DFT results

At the a collision-limit estimate on ωB97M(2)//PBE0-D3(BJ) with Lindemann falloff level, the gas-phase reaction RhO2 → RhO + O (remark: not checked against measurements) shows a log10 of an upper bound on the rate constant in s⁻¹ (300 °C, in 100 Pa of N2) of -32.4. According to a collision-limit estimate on PBE0-D3(BJ) with Lindemann falloff, the gas-phase reaction Ti(N(CH3)2)4 → Ti(N(CH3)2)3 + N(CH3)2 (remark: not checked against measurements) has a log10 of an upper bound on the rate constant in s⁻¹ (300 °C, in 100 Pa of N2) of -9.0. At the a collision-limit estimate on CCSD(T)//PBE0-D3(BJ) with Lindemann falloff level, the gas-phase reaction CHCOH → CHCO + H (remark: not checked against measurements) shows a log10 of an upper bound on the rate constant in s⁻¹ (300 °C, in 100 Pa of N2) of -14.0. According to a collision-limit estimate on ωB97M(2)//PBE0-D3(BJ) with Lindemann falloff, the gas-phase reaction BH2N(C(CH3)(NCH(CH3)2))(CH(CH3)2) → BH2N(C(CH3)(NCH(CH3)2))(CHCH3) + CH3 (remark: not checked against measurements) has a log10 of an upper bound on the rate constant in s⁻¹ (300 °C, in 100 Pa of N2) of -11.3. At the a collision-limit estimate on ωB97M(2)//PBE0-D3(BJ) with Lindemann falloff level, the gas-phase reaction Ti(CH3CH(CH3)O)4 → Ti(CH3CH(CH3)O)3 + CH3CH(CH3)O (remark: not checked against measurements) shows a log10 of an upper bound on the rate constant in s⁻¹ (300 °C, in 100 Pa of N2) of -15.1. According to a collision-limit estimate on ωB97M-V//PBE0-D3(BJ) with Lindemann falloff, the gas-phase reaction AlH2(CH3) → AlH(CH3) + H (remark: not checked against measurements) has a log10 of an upper bound on the rate constant in s⁻¹ (300 °C, in 100 Pa of N2) of -16.6. At the transition-state theory on r²SCAN-D4//PBE0-D3(BJ) with Lindemann falloff level, the gas-phase reaction Al(acac)I2 → Al(CH3)I2 + CH3C(O)CHCO (acac: acetylacetonate) (remark: the same calculation in ωB97M-V missed its lab check on main-group rates; the saddle lies below the separated products; a bond opens before this saddle, over an unknown barrier) shows a log10 of an upper bound on the rate constant in s⁻¹ (300 °C, in 100 Pa of N2) of -10.8. According to a collision-limit estimate on ωB97M-V//PBE0-D3(BJ) with Lindemann falloff, the gas-phase reaction IrF6 → IrF5 + F (remark: not checked against measurements) has a log10 of an upper bound on the rate constant in s⁻¹ (300 °C, in 100 Pa of N2) of -7.4.